{"formula": "CH2OH on Mo(110) in the presence of preadsorbed EtCp (2.3 ligands/nm²)", "case": "slab area 1.75 × 10⁻¹⁴ cm² per cell", "xc": "r2SCAN+rVV10//rev-vdW-DF2", "remark": "the same calculation in rev-vdW-DF2 missed its lab check on clean surfaces; the clean surface's cell may differ in width", "weakening of adsorption relative to the clean surface (positive if weaker) [eV]": 0.29}
{"formula": "O* on Ru(10-15) with 8.9 pre-adsorbed O* per nm²", "case": "slab area 1.69 × 10⁻¹⁴ cm² per cell", "xc": "r2SCAN+rVV10//rev-vdW-DF2", "remark": "the same calculation in rev-vdW-DF2 missed its lab check on clean surfaces; the layer rearranges into a lower form than its reference; the search may have missed a lower arrangement of the layer; the clean surface's cell may differ in width", "weakening of adsorption relative to the clean surface (positive if weaker) [eV]": 1.10}
{"formula": "COOH on Ir(111) in the presence of preadsorbed EtCp (1.2 ligands/nm²)", "case": "slab area 1.61 × 10⁻¹⁴ cm² per cell", "xc": "rev-vdW-DF2", "remark": "this method missed its lab check on clean surfaces; the clean surface's cell may differ in width", "weakening of adsorption relative to the clean surface (positive if weaker) [eV]": -0.08}
{"formula": "OH adsorbed on Rh(111) precovered with 1.3 acac per nm²", "case": "1.57 nm² cell, acac: acetylacetonate", "xc": "r2SCAN+rVV10//rev-vdW-DF2", "remark": "the same calculation in rev-vdW-DF2 missed its lab check on clean surfaces; the slab's lower magnetic state isn't used; the clean surface's cell may differ in width", "weakening of adsorption relative to the clean surface (positive if weaker) [eV]": -0.09}